Simulation summary

- PbHg2I6 (P1): r2SCAN+rVV10, at 0 K, by one route spontaneous polarisation 21.4 μC/cm²
- CsZnCl3 (Amm2): r2SCAN, at 0 K, by one route spontaneous polarisation 28.8 μC/cm²
- AlGeF5 (P21): r2SCAN, at 0 K, by one route spontaneous polarisation 54.1 μC/cm²
- MnSn2F6 (Fmm2): r2SCAN+rVV10, at 0 K, by one route spontaneous polarisation 54.3 μC/cm²
- Li2MgTeBr2 (Cmc21): r2SCAN+rVV10, at 0 K, by one route spontaneous polarisation 33.1 μC/cm²
- Ge3F8 (C2/m): r2SCAN, at 0 K, by one route spontaneous polarisation 0.0 μC/cm²
- BiSeBr (Pnma): r2SCAN+D4, at 0 K, by one route spontaneous polarisation 0.0 μC/cm²
- DyBiO3 (R3c): r2SCAN, at 0 K, by one route spontaneous polarisation 112.8 μC/cm²
- GaO(OH) (gallium oxyhydroxide) (R3m): r2SCAN+rVV10, at 0 K, by one route spontaneous polarisation 39.1 μC/cm²
- Sn2SiF8 (C2): rev-vdW-DF2, at 0 K, by one route spontaneous polarisation 28.0 μC/cm²
- (AsI3)(PI3) (P3): r2SCAN+rVV10, at 0 K, by one route spontaneous polarisation 49.1 μC/cm²
- NaMnF3 (sodium manganese trifluoride) (R3c): r2SCAN+U, at 0 K, by one route spontaneous polarisation 26.0 μC/cm²